compound	symmetry	method	bulk modulus B$_0$ [GPa]
Ba$_2$CaSnTe$_4$	P2/m	r²SCAN+rVV10	37
La$_2$Zn$_7$In	P$\bar{4}$m2	r2SCAN	74
Sc$_3$PdAl$_3$Ge$_2$	P$\bar{6}$2m	r2SCAN	109
SrB2O4	Pbcn	r2SCAN	76